Computed values

We ran SevenNet-l3i5 (machine-learned potential) on α-SnCN2H5I3 (space group Amm2, No. 38) (+3% uniaxial strain along [010], other dimensions held) and found that its E_strain is 0.704 meV/atom and its axial stress under uniaxial loading (tensile positive) is 0.333 GPa.